Simulation summary

According to rev-vdW-DF2, HCOOH adsorbed on the clean Si-Co-Si-terminated CoSi2(111) surface (coverage 0.91 per nm², reacted: split into OH (on Si) and CHO (on Co and Si), 1 C-O bond opened) (remark: not checked against measurements; other products may be lower) has a reactive adsorption energy relative to the gas-phase molecule (negative = exothermic) of -1.48 eV. According to r2SCAN+rVV10, CF2 adsorbed on 4H-SiC(0001), with one H on each top Si atom (coverage 1.02 per nm², reacted: CHF2 (with H from the surface, on Si)) (remark: not checked against measurements; other products may be lower) has a reactive adsorption energy relative to the gas-phase molecule (negative = exothermic) of -2.51 eV. According to RPBE-D3//r2SCAN+rVV10, SiCl4 on P-dimer-terminated InP(100)-(2×2) with an H coverage of one per dimer (coverage 0.72 per nm², reacted: split into SiCl3 (on P) and Cl (on In), 1 Si-Cl bond opened) (remark: not checked against measurements; other products may be lower) has a reactive adsorption energy relative to the gas-phase molecule (negative = exothermic) of -0.72 eV. At the rev-vdW-DF2 level, ClF3 adsorbed on bare Ru(0001) (coverage 0.99 per nm², reacted: split into Cl (on Ru) and 3 × F (on Ru), 3 Cl-F bonds opened) (remark: the same calculation in r2SCAN+rVV10 missed its lab check) shows a reactive adsorption energy relative to the gas-phase molecule (negative = exothermic) of -9.48 eV.